Simulation summary

CaCoP2O7 (P-1, triclinic), at 600 K by r2SCAN+U → lattice thermal conductivity 1.5 W/(m K), isotopically pure lattice thermal conductivity 1.5 W/(m K), lattice thermal conductivity in 100 nm grains 1.4 W/(m K), lattice thermal diffusivity 0.47 mm²/s, isochoric heat capacity 3.13 MJ/(m³ K), heat capacity weighted anharmonic linewidth percent of frequency 7.1
CuMgZn2Se4 (I-42m, tetragonal), at 300 K by r²SCAN (remark: metallic, and in good metals electrons carry most of the heat; the lattice part leaves out scattering by electrons, so may be too high) → lattice thermal conductivity 9.3 W/(m K), isotopically pure lattice thermal conductivity 9.5 W/(m K), lattice thermal conductivity in 100 nm grains 4.6 W/(m K), lattice thermal diffusivity 5.5 mm²/s, isochoric heat capacity 1.70 MJ/(m³ K), heat capacity weighted anharmonic linewidth percent of frequency 1.5
Ca2Sn3O8 (P63mc), at 600 K by r²SCAN → lattice thermal conductivity (a) 3.8 W/(m K), lattice thermal conductivity (b) 3.8 W/(m K), lattice thermal conductivity (c) 2.0 W/(m K)
TmBi2O4I (P4/mmm, tetragonal), at 300 K by r²SCAN → lattice thermal conductivity (a) 7.2 W/(m K), lattice thermal conductivity (b) 7.2 W/(m K), lattice thermal conductivity (c) 1.3 W/(m K)
GaAlTeO6 (P42nm), at 300 K by r²SCAN → lattice thermal conductivity (a) 23 W/(m K), lattice thermal conductivity (b) 23 W/(m K), lattice thermal conductivity (c) 25 W/(m K)
La2MgHfO6 (P21/c), at 600 K by r²SCAN → lattice thermal conductivity (a) 2.3 W/(m K), lattice thermal conductivity (b) 2.0 W/(m K), lattice thermal conductivity (c) 2.3 W/(m K)
Na4SiO4 (P-1), at 300 K by r²SCAN → lattice thermal conductivity 2.9 W/(m K), isotopically pure lattice thermal conductivity 2.9 W/(m K), lattice thermal conductivity in 100 nm grains 2.5 W/(m K), lattice thermal diffusivity 1.1 mm²/s, isochoric heat capacity 2.54 MJ/(m³ K), heat capacity weighted anharmonic linewidth percent of frequency 3.2
Ba2CuO3 (Immm, orthorhombic), at 300 K by r²SCAN → lattice thermal conductivity 5.6 W/(m K), isotopically pure lattice thermal conductivity 5.6 W/(m K), lattice thermal conductivity in 100 nm grains 3.7 W/(m K), lattice thermal diffusivity 2.6 mm²/s, isochoric heat capacity 2.16 MJ/(m³ K), heat capacity weighted anharmonic linewidth percent of frequency 3.1